* GdAlCO [R-3m]: r2SCAN shifted to the HSE06 gap RI at 589 nm (polarization ⊥ c) 3.17, index of refraction for c-polarized light (589 nm) 2.87